Calculated properties

Within LAK ΔSCF on r2SCAN geometries, a Ta atom (bonded to 1 C at 1.82 Å and 5 N at 2.14 to 2.67 Å; bonded to the added C; 0.3 Å outside the electrode's outer plane) at C on O's site (2.1 Å into the amorphous Al2O3 from the electrode's outer plane) in a stack of TaN(001)/a-Al2O3/TaN(001) stack with 4.8 extra O atoms per nm² (remark: atoms' shifts narrowly missed their lab check; one small model of the interface; the stack has a lower, rebuilt form) is found to have an offset of the solid's Fermi-referenced Ta 4f binding energy from the vacuum-referenced Ta 4f ionization energy of gaseous TaF5 of -12.36 eV and a Ta 4f binding energy shift with respect to the average peak position within the electrode without the defect of -0.72 eV.